First-principles data

* MgHg$_{4}$Se$_{5}$ (I$\bar{4}$, #82): hybrid DFT (HSE06) computed energy band gap 0.58 eV
* Zn$_{2}$HfO$_{4}$ (P4$_{1}$22, #91): B3LYP, of the electrons alone, at long wavelengths double refraction 0.003, index of refraction 1.969
* Ba(O$_{2}$)$_{2}$ (P$\bar{1}$, #2): PBE0 (remark: the magnetic order is undecided) site magnetic moment (max.) 0.32 μB, magnetisation μ$_{0M}$ 0.26 T, energy change from FM to the most stable non-FM ordering 1 meV per magnetic atom
* Sm$_{2}$Ge$_{2}$O$_{7}$ (C2/m, #12), (2 0 $\bar{1}$) surface plane: DFT (r2SCAN) surface energy per unit area 1.04 J/m^2
* CdI2-type RhTe$_{2}$: vdW-DF3-opt2 computed energy band gap 0.00 eV; vs lab value: RhTe2 (pyrite type, Pa-3): band gap 0 eV (a metal, no gap)
* B2 RhZn: DFT (r2SCAN) bulk resistivity at room temperature 4.7 μΩ cm
* Ni$_{5}$Si (Cmmm, #65): r²SCAN, for the best-conducting or the mean polarisation (remark: above a zero of ε1 at 4.23 eV that is too damped to count) first plasmon energy E$_{p}$ (best-conducting or mean polarisation) 18.87 eV
* Lu$_{2}$WO$_{6}$ (P2$_{1}$2$_{1}$2$_{1}$, #19): DFT (r2SCAN) formation energy -3.26 eV/atom
* NaRh6As4 (P-6m2): DFT (r2SCAN) bulk modulus B$_{0}$ 181 GPa
* Mg$_{14}$CdBi (P$\bar{6}$m2, #187): Meep, on r²SCAN polarization extinction ratio (PER) of the wire grid at 193 nm -2.7 dB, wire-grid polarizer transmittance at 193 nm 28 %
* Co2Pt (Pnma): DFT (r2SCAN) site magnetic moment (max.) 2.13 μB, magnetisation μ$_{0M}$ 1.32 T, absolute value of the spin polarization at E$_{F}$ 72 %, energy change from FM to the most stable non-FM ordering 127 meV per magnetic atom
* Mg2ZnTe3 (Cmc21), temperature: 300, grain: 20: Boltzmann equation in the hybrid HSE06 orientationally averaged κ$_{ph}$ at T = 300 K from the BTE with HSE06 force constants 9.58 W/(m K), phonon thermal conductivity κ$_{ph}$ in the direction where it is lowest, from the Boltzmann equation with HSE06 at 300 K 8.69 W/(m K), max/min LTC anisotropy at 300 K (DFT-HSE06 + BTE) 1.23, mean relative phonon linewidth at 300 K (BTE, HSE06) 1.04 %, relative coherence contribution to the lattice thermal conductivity at 300 K (BTE, HSE06) 0.87 %, average lattice thermal conductivity at 300 K for a grain size of 20 nm (HSE06) 1.92 W/(m K)
* Ta8Al (I4/mmm): r²SCAN+D4 theoretical density 15.33 g/cc, decomposition energy ΔE$_{d}$ (compound minus competing phases) 57 meV/atom, DOS(E$_{F}$) 0.98 per eV per atom
* AgZn2InTe4 (I-42m), temperature: 300, mass of: Ag, mass: 63.5: Boltzmann equation in r²SCAN, with Ag's mass set to 63.5 orientation-averaged phonon thermal conductivity at 300 K from the Boltzmann transport equation using r²SCAN and a modified mass for one element 5.04 W/(m K), largest principal value of the r2SCAN BTE lattice thermal conductivity tensor at 300 K with the mass of one element artificially altered 5.13 W/(m K), lattice thermal conductivity along the least conductive direction at 300 K (BTE, r2SCAN, one element's atomic mass modified) 4.86 W/(m K), κ$_{L}$,max/κ$_{L}$,min at 300 K (r²SCAN, BTE, mass of one element modified) 1.06, mean phonon thermal conductivity of the isotopically pure crystal at 300 K from the Boltzmann transport equation in r2SCAN, with the mass of one element altered 5.10 W/(m K), average frequency-normalised phonon broadening at 300 K from Boltzmann transport in r2SCAN with a modified mass for one element 1.60 %
* Fe3AlSi2 (P6/mmm): DFT (r2SCAN) shear modulus of elasticity 99 GPa, Young's modulus of elasticity 242 GPa
* wurtzite-stannite Cu$_{2}$MnSiS$_{4}$: DFT (r2SCAN) phonon mean free path at which the normalized cumulative κ$_{L}$ reaches 0.5 (BTE with r2SCAN, T = 300 K) 115.7 nm, proportion of heat-carrying phonon scattering due to four-phonon interactions in an r2SCAN BTE calculation at 300 K 12.7 %